DFT results

compound, case, method, remark, stable charge across the gap of β-Ga2O3 [e]
interstitial H close to the a-Al2O3/(-201)-oriented β-Ga2O3 interface, "depth of 4.2 Å in amorphous Al2O3 from interface 2, 1 O neighbor(s) in charge state +1, 2 Al neighbor(s) in charge state -1", HSE06, one site in one model; shallow levels aren't counted, 1